Li₅PSe (P4/mmm) was studied in RPA@r2SCAN, where its E_f equals -1.03 eV per atom.
Within r2SCAN meta-GGA, K₂HgBr₃Cl (Cm) is found to have an E_f of -1.50 eV per atom.
LiGaSeS (I212121) was studied in SevenNet-l3i5+D3(BJ) (machine-learned potential), where its E_f equals -1.02 eV per atom.
ZnTl₂SnAs₄ (I4̄2m) was studied in HSE06 hybrid DFT, where its E_f equals -0.10 eV per atom.
Within r2SCAN+rVV10, TiRu₂NiAl₂ (Cmmm) is found to have an E_f of -0.78 eV per atom.
Within r2SCAN meta-GGA, ordered In₀.₅Al₁.₅NP (Cm) is found to have an E_f of -0.58 eV per atom.
Sc₅AlN₆ (P2/m) was studied in r2SCAN meta-GGA, where its E_f equals -2.03 eV per atom.
Within optB86b-vdW, Ba₂YZrO₆ (C2/m) (remark: doubtful: it includes the strain energy of another functional's geometry) is found to have an E_f of -3.31 eV per atom.